{"compound": "Ru3GeSi2", "space_group": "P4/mmm", "system": "(110) surface, 4.2 Å film", "method": "DFT-r2SCAN", "average nearest-neighbour interatomic distance [angstrom]": 2.459, "film thickness (nucleus to nucleus) [angstrom]": 2.271, "closest atom–atom distance [angstrom]": 2.434}
{"compound": "GeBi2S2Te2", "space_group": "R3m", "system": "sheet, 1 layer", "method": "r2SCAN+rVV10", "average nearest-neighbour interatomic distance [angstrom]": 2.869, "thickness excluding van der Waals radii [angstrom]": 10.64, "unit cell dimension a [angstrom]": 4.104}
{"compound": "Y2CuO4", "space_group": "Cmce, #64", "system": "(110) face, d_slab = 7.4 Å", "method": "DFT-r2SCAN", "average nearest-neighbour interatomic distance [angstrom]": 1.998, "film thickness (nucleus to nucleus) [angstrom]": 6.548, "closest atom–atom distance [angstrom]": 1.800}
{"compound": "LaNi4Zn2", "space_group": "I4/mmm", "system": "(100) surface, 9.3 Å film", "method": "DFT-r2SCAN", "average nearest-neighbour interatomic distance [angstrom]": 2.454, "film thickness (nucleus to nucleus) [angstrom]": 8.309, "closest atom–atom distance [angstrom]": 2.278}
{"compound": "In3GaAs2Sb2", "space_group": "C2/m, #12", "system": "(100) face, d_slab = 20.1 Å", "method": "DFT-PBEsol", "average nearest-neighbour interatomic distance [angstrom]": 2.771, "film thickness (nucleus to nucleus) [angstrom]": 18.83, "closest atom–atom distance [angstrom]": 2.694}
{"compound": "Ba3LaAg4", "space_group": "P4/mmm, #123", "system": "(110) face, d_slab = 5.6 Å", "method": "DFT-r2SCAN", "average nearest-neighbour interatomic distance [angstrom]": 3.148, "film thickness (nucleus to nucleus) [angstrom]": 3.288, "closest atom–atom distance [angstrom]": 2.970}
{"compound": "LaAu2ZnGa2", "space_group": "P-3m1", "system": "(11-20) surface, 4.4 Å film", "method": "DFT-r2SCAN", "average nearest-neighbour interatomic distance [angstrom]": 2.753, "film thickness (nucleus to nucleus) [angstrom]": 2.626, "closest atom–atom distance [angstrom]": 2.652}
{"compound": "Cd3SSeTe", "space_group": "P63mc, #186", "system": "(10-10) face, d_slab = 7.5 Å", "method": "DFT-HSE06", "average nearest-neighbour interatomic distance [angstrom]": 2.586, "film thickness (nucleus to nucleus) [angstrom]": 5.799, "closest atom–atom distance [angstrom]": 2.430}
{"compound": "BaCa3Ge2", "space_group": "Pmc21, #26", "system": "(110) face, d_slab = 8.6 Å", "method": "DFT-HSE06", "average nearest-neighbour interatomic distance [angstrom]": 3.054, "film thickness (nucleus to nucleus) [angstrom]": 7.908, "closest atom–atom distance [angstrom]": 2.965}
{"compound": "ScHfSn", "space_group": "P4/nmm", "system": "(100) surface, 12.5 Å film", "method": "DFT-r2SCAN", "average nearest-neighbour interatomic distance [angstrom]": 2.970, "film thickness (nucleus to nucleus) [angstrom]": 10.68, "closest atom–atom distance [angstrom]": 2.910}
{"compound": "TiNi3Al4", "space_group": "I4/mmm, #139", "system": "(100) face, d_slab = 3.9 Å", "method": "DFT-r2SCAN", "average nearest-neighbour interatomic distance [angstrom]": 2.427, "film thickness (nucleus to nucleus) [angstrom]": 2.825, "closest atom–atom distance [angstrom]": 2.408}
{"compound": "In3Al2P4As", "space_group": "C2", "system": "(100) surface, 4.5 Å film", "method": "DFT-r2SCAN", "average nearest-neighbour interatomic distance [angstrom]": 2.373, "film thickness (nucleus to nucleus) [angstrom]": 4.035, "closest atom–atom distance [angstrom]": 2.328}